Simulation summary

* amorphous ternary oxide containing indium and gallium in a mole ratio of 3 to 1, Ga atom (bonded to 4 O; 3.48 Å from the defect) at an O vacancy holding one H (charge -1; as H on metal; the missing O was bonded to 1 In and 2 Ga; nearest metals Ga at 1.8 Å, In at 2.0 Å, Ga at 2.7 Å, Ga at 3.0 Å and Ga at 3.5 Å): HSE06 on r²SCAN geometries (remark: such values missed their lab check; a learned potential made the glass; it may ionize in a larger cell; metals trap two of the electrons, and in HSE06 such forms are almost never as stable as charge +1) quadrupole coupling C_Q of ⁷¹Ga -15.3 MHz
* gaseous RuMe2⁺, quartet, cation of: dimethylruthenium: ωB97M-V//ωB97X-D3(BJ) (remark: the doublet is spin-contaminated, so the true gap may differ much) electronic energy of the doublet relative to the quartet 0.37 eV
* adsorbed SiF₂I₂ on Si-terminated NiSi₂(111): optB88-vdW//rev-vdW-DF2 (remark: the same calculation in rev-vdW-DF2 missed its lab check) adsorption energy (negative if bound) -0.61 eV, formation energy (against HF(g), SiH4(g), HI(g) and H2(g)) -4.50 eV
* dipolar dissociation (DD) channel e + HfCl₃(NSi₂H₆) → Cl⁻ + [HfCl₂(NSi₂H₆)]⁺ + e (gas phase, rearranged cation): PBE0-D3(BJ)//ωB97X-D3(BJ) (remark: not checked against measurements) thermochemical threshold energy at 0 K 7.97 eV